* O-precovered Ru(0001) (0.25 ML, hcp sites, 2×2), intact adsorbed Ta(NMe2)5, surface coverage 0.99 nm⁻²: r²SCAN on r²SCAN+rVV10 geometries WF after adsorption 3.59 eV